Computed values

Q: What does PBEsol give for orthorhombic PbCd$_{2}$HgSe$_{4}$ (Ama2, no. 40)?
A: The harmonic average of the effective mass of holes over crystal directions is 0.762 m0 and the energy relative to the I$\bar{4}$2m ordering is 0.666 meV atom⁻¹.

Task: estimate the r²SCAN+rVV10 result for rhombohedral Ge$_{4}$Sb$_{2}$S$_{7}$ (R$\bar{3}$m, no. 166) (remark: doubtful).
Answer: harmonic average of the effective mass of holes over crystal directions 0.227 m0